Q: What does LAK on r2SCAN geometries give for an In atom (bonded to 5 O; 2.57 Å from the defect) at an O vacancy (charge +2; the missing O was bonded to 2 In and 1 Ga; nearest metals In at 2.5 Å, In at 2.6 Å, Ga at 2.6 Å, Ga at 3.2 Å and Zn at 3.2 Å) in amorphous InGaZnO4 (cooled at 3 K/ps) (remark: such values missed their lab check, which had only other elements; a learned potential made the glass; the sign means little, as η is near 1)?
A: The ¹¹⁵In quadrupole coupling C_Q (eQV_zz/h) is 259 MHz.